DFT results

- amorphous InGaZnO4 of low density (4.75 g/cm³), Ga atom (bonded to 4 O at 1.83 to 1.88 Å) (the higher in coupling of 2 such), defect-free, quenched sample 3: LAK on r²SCAN geometries (remark: such values missed their lab check; a learned potential made the glass; the sign means little, as η is near 1) quadrupole coupling C_Q of ⁷¹Ga 16.8 MHz